rVV10 run on Re3S5Te (space group Cm) (remark: without LO-TO splitting) finished: highest phonon wavenumber at q = 0 (without LO–TO splitting) = 375 1/cm